DFT results

A Zn atom (in C2H5Zn; bonded to C, and to 3 Mo of the surface) of reacted ZnEt2 (split into C2H5Zn (on Mo) and C2H5 (on Mo)) on Mo(110)-(2×1)-O (θ = 1/2, 3-fold hollow sites) (coverage 0.89 per nm²) was studied in r2SCAN ΔSCF on r2SCAN+rVV10 geometries (remark: not checked against measurements; other products may be lower), where its core-level Zn 2p3/2 binding-energy shift (relative to Zn bonded to 2 C in gaseous ZnEt2, after adding the adsorbate-free surface's work function) equals -1.93 eV, its initial-state part of the Zn 2p3/2 shift (relative to Zn bonded to 2 C in gaseous ZnEt2, after adding the adsorbate-free surface's work function) equals 1.08 eV and its final-state (screening) part of the Zn 2p3/2 shift (relative to Zn bonded to 2 C in gaseous ZnEt2, after adding the adsorbate-free surface's work function) equals -3.01 eV.

the clean (110) surface of GaAs following HF adsorption to a coverage of 2.2 molecules/nm² (1.35 nm² cell) was studied in r2SCAN+rVV10 (remark: from a provisional projection), where its mean ICOHP of the intact back bonds to As before the modification (surface Ga bonded to 1 F of the added atoms) equals -5.45 eV and its mean ICOHP of the intact back bonds to As after the modification (surface Ga bonded to 1 F of the added atoms) equals -4.93 eV.

Within harmonic transition-state theory on RPBE//rev-vdW-DF2, the decomposition of chemisorbed or physisorbed CH4 to surface-bound CH3 and H on Al/Rh-terminated RhAl(110) is found to have a log10 of the forward rate constant in s⁻¹ (200 °C) of 0.3, a log10 of the forward rate constant in s⁻¹ (300 °C) of 2.1, a log10 of the forward rate constant in s⁻¹ (400 °C) of 3.4, a log10 of the backward rate constant in s⁻¹ (300 °C, per site at unit coverages) of 9.1 and a log10 of the reaction probability per collision from the gas (300 °C) of -11.0.

Within r2SCAN on r2SCAN+rVV10 geometries, one HF molecule in phosphosilicate glass with one P to eight Si (modelled as Si32P4O74) (at one cell's lowest site, centred 2.25 Å from the nearest atom of the undisturbed glass, closest contact H to O 1.48 Å) (remark: not checked against measurements; the glass is a bond-switching model) is found to have a solution energy (from the free gas, negative if bound) of -0.65 eV.

P42/nmc tetragonal Hf0.5Zr0.5O2 containing 3.12% cerium on the metal sites (stress-free, one quasi-random Zr16Hf15CeO64 cell) was studied in r2SCAN meta-GGA (remark: the same calculation in r2SCAN+rVV10 missed its lab check), where its energy relative to the polar Pca21 phase equals 49.5 meV per formula unit.

Within r2SCAN+rVV10//rev-vdW-DF2, TaH2(NH3)Cp2 adsorbed on N-terminated ε-TaN(10-11) (remark: the same calculation in rev-vdW-DF2 missed its lab check) is found to have a formation energy (against Ta(s), CH4(g), NH3(g) and H2(g)) of 7.62 eV.

Within scalar-relativistic Hartree-Fock, a pair of neutral B and Ar atoms in vacuum (lowest electronic state found, spin-unrestricted) (remark: unlike r2SCAN's) is found to have a net number of unpaired spins (0.3 Å apart) of 3, a net number of unpaired spins (0.35 Å apart) of 3, a net number of unpaired spins (0.4 Å apart) of 3, a net number of unpaired spins (0.45 Å apart) of 3, a net number of unpaired spins (0.5 Å apart) of 3 and a net number of unpaired spins (1.4 Å apart) of 3.

Within LAK, CInTi2 MAX phase (r2SCAN structure) is found to have a mean Fermi velocity of 5.54 ×10⁵ m/s.

Within r2SCAN meta-GGA, a C_O center in monoclinic hafnium oxide (space group #14) (on the O site with 4 Hf neighbours at a mean 2.20 Å, net spin 0 μB at charge 0 and 1 μB at charge -1) (remark: one charge is never the lowest (negative U); the spin is unsure; a lower electronic state was found; such energies were too low in their lab check) is found to have a vertical photoionization energy (electron release from charge -1) of 4.34 eV.

O_i in a-In-Zn-O (In:Zn = 1:5) (at a site where it rests at charge 0 as a peroxide ion, with O bonded to In at 2.19 Å, Zn at 2.32 Å, and O bonded to Zn at 1.99 Å, Zn at 2.02 Å, In at 2.34 Å, Fermi level at the conduction band minimum, against ½O2) was studied in HSE06 (relaxed in HSE06) (remark: a learned potential made the glass; not checked against measurements, and a related check on crystals missed; one site in one model), where its formation energy (charge -1) equals -0.24 eV and its formation energy (charge -2) equals -1.32 eV.

Within HSE06 (partly with r2SCAN force constants) + T-matrix and Boltzmann transport, a H_O center in MgO (magnesium oxide) (space group #225) (charge +1, no free-carrier scattering) (remark: the same calculation in r2SCAN missed its lab check on dopants that give free carriers; the defect's scattering is probably a little low) is found to have a threshold defect concentration (lowering the lattice thermal conductivity at 300 K by 10%) of 1e+20 cm⁻³.

Within ωB97M-V/SMD//B3LYP-D4 with 12 explicit outer waters, the aqueous species MoF(OH)5²⁻ (octahedral, triplet) is found to have a total intrinsic atomic orbital charge on the outer waters of -0.66 e.